Calculated properties

Formula; Space group; System; Functional; Density of states within about 0.4 eV of the Fermi level [states/eV per atom]
AuAgIn4; P4/mmm; neutral gold-on-indium antisite (AuIn), 24-atom host supercell; DFT-PBEsol; 0.362